Compound  Case  Theory  Remark  Quadrupole coupling C_Q of ¹⁷O [MHz]  Field-gradient asymmetry η
amorphous InZnO_x (In/Zn = 1/3)  O atom (neighbours Zn at 1.86 Å (which has 4 O), Zn at 1.91 Å (5 O), In at 2.04 Å (5 O); H at 2.17 Å; 2.16 Å from the defect) at an O vacancy with one H 2.5 Å away (charge -1; as H on metal; the missing O was bonded to 1 In and 3 Zn; the metals nearest to the vacant site are Zn at 1.5 Å, Zn at 1.7 Å, In at 2.1 Å, Zn at 2.1 Å and Zn at 3.1 Å)  LAK on r2SCAN geometries  such values missed their lab check; a learned potential made the glass; it may ionize in a larger cell; metals trap two of the electrons, and in HSE06 such forms are almost never as stable as charge +1  4.31  0.37